* α-cristobalite SiO2(101) slab with 4.9 single Si–OH groups per square nanometer of surface, reaction O-Zr(NMe2)3* + N2H4 → O-Zr(NMe2)2(NHNH2)* + HNMe2 (co-reactant's ligand exchange; following O-H* + Zr(NMe2)4 → O-Zr(NMe2)3* + HNMe2; the grafted Zr is bonded to one O and one OH of the surface), 1.63 nm² supercell: r2SCAN+rVV10 (remark: the starting surface has a lower form) highest occupied level of the slab (before the step, relative to vacuum) -4.99 eV, lowest unoccupied level of the slab (before the step, relative to vacuum) -1.19 eV, change in the cell's outward dipole (at the transition state, from the surface before the step) 0.39 e Å
* hydroxylated α-Al2O3(0001) surface bearing 15.3 bridging OH per nm², reaction O-H* + B(OEt)3 → O-B(OEt)2* + EtOH (first ligand exchange), 1.37 nm² supercell: r2SCAN+rVV10 highest occupied level of the slab (before the step, relative to vacuum) -5.57 eV, lowest unoccupied level of the slab (before the step, relative to vacuum) -0.60 eV, change in the cell's outward dipole (at the transition state, from the surface before the step) -0.10 e Å
* hydrogen-terminated Si(110) surface, reaction Si(SiH3)4(g) + H* → Si(SiH3)3* + SiH4(g) (exchange with a surface group; the two bonds swap partners) at a surface Si atom, 1.25 nm² supercell: r2SCAN+rVV10 (remark: its k-points omit Γ, so the gap may be too wide) highest occupied level of the slab (before the step, relative to vacuum) -5.30 eV, lowest unoccupied level of the slab (before the step, relative to vacuum) -3.23 eV, highest occupied level of the slab (after the step, with any gaseous product gone, relative to vacuum) -5.45 eV, lowest unoccupied level of the slab (after the step, with any gaseous product gone, relative to vacuum) -3.40 eV
* Ge(110):H (1 H per top Ge), etch step (*Ge)(*GeH)Ge(OH)2 + H2O(g) → (*Ge)Ge(OH)3 + *GeH2 (H2O breaking the Ge-Ge chain bond; once the site has reacted with 1 H2O), 1.36 nm² surface cell: r2SCAN+rVV10 (remark: its k-points omit Γ, so the gap may be too wide) highest occupied level of the slab (before the step, relative to vacuum) -5.01 eV, lowest unoccupied level of the slab (before the step, relative to vacuum) -2.98 eV
* AlN(10-10) with NH2 and H coadsorbed on all surface Al and N sites, respectively (one per site), reaction N-H* + AlH3(NEtMe2) → N-AlH2(NEtMe2)* + H2 (first ligand exchange), 0.93 nm² supercell: r2SCAN+rVV10 highest occupied level of the slab (after the step, with any gaseous product gone, relative to vacuum) -4.52 eV, lowest unoccupied level of the slab (after the step, with any gaseous product gone, relative to vacuum) -0.78 eV, change in the cell's outward dipole (after the step, with any gaseous product gone, from the surface before the step) 0.36 e Å
* β-Si3N4(0001) surface with 6.0 NH2/nm² and 6.0 NH/nm², reaction Ta-N-H* + Ti(NMe2)4 → Ta-N-Ti(NMe2)3* + HNMe2 (next cycle's ligand exchange; following N-H* + TaCl5 → N-TaCl4* + HCl and then N-TaCl4* + NH3 → N-TaCl3(NH2)* + HCl and then N-TaCl3(NH2)* + NH3 → N-TaCl2(NH2)2* + HCl and then N-TaCl2(NH2)2* + NH3 → N-TaCl(NH2)3* + HCl and then N-TaCl(NH2)3* + NH3 → N-Ta(NH2)4* + HCl; the grafted Ta is bonded to one NH of the surface), 1.50 nm² supercell: r2SCAN+rVV10 highest occupied level of the slab (before the step, relative to vacuum) -4.36 eV, lowest unoccupied level of the slab (before the step, relative to vacuum) -0.98 eV
* bare HfO2(-111) (monoclinic), reaction GaMe3 → GaMe2* + Me* (dissociative adsorption), 1.31 nm² supercell: r2SCAN+rVV10 highest occupied level of the slab (before the step, relative to vacuum) -6.86 eV, lowest unoccupied level of the slab (before the step, relative to vacuum) -2.34 eV, change in the cell's outward dipole (with the products adsorbed, from the surface before the step) -0.09 e Å
* Si0.5Ge0.5(100)-(2×1), with one Cl on each dimer atom, etch step (*Si)GeCl3 → *SiCl + GeCl2(g) (GeCl2 leaving; once the site has reacted with 2 HCl), at the Ge that starts bonded to Cl at 2.15, Cl at 2.15, Cl at 2.15 and Si at 2.43 Å, whose 2.15 Å bond breaks, whose 2.43 Å bond breaks, 1.22 nm² cell: r2SCAN+rVV10 (remark: includes the strain of a crowded layer; its k-points omit Γ, so the gap may be too wide; may include the relief of strain in an etched pit; one random arrangement of the alloy) highest occupied level of the slab (after the step, with any gaseous product gone, relative to vacuum) -6.25 eV, lowest unoccupied level of the slab (after the step, with any gaseous product gone, relative to vacuum) -4.64 eV